[HSE] cubic yttrium sesquioxide, (H_i–N_O) defect complex, charge +1, spin 1/2, about C1 symmetry, nucleus: Y with 5 O at 2.19 to 2.34 Å, 1 N at 2.40 Å and 1 H at 2.66 Å, 2.4 Å from the atom with the most spin (remark: this charge is never the stable one; the isotropic part lacks core polarization): ⁸⁹Y isotropic hyperfine coupling constant = 5.19 MHz, anisotropic ⁸⁹Y hyperfine parameter b (A∥ = a + 2b) = -0.88 MHz